DFT results

hydroxylated α-cristobalite SiO<sub>2</sub>(101) (single silanols, 4.9 OH/nm²), reaction O-SiF3* + H2O → O-SiF2(OH)* + HF (co-reactant's ligand exchange; following O-H* + SiF4 → O-SiF3* + HF; the grafted Si is bonded to one O of the surface), 1.63 nm² supercell
functional: r²SCAN+rVV10
remark: charges from the smooth valence density
net Bader charge of the reacting Si at the TS: 3.28 e
net Bader charge of the reacting F at the TS: -0.80 e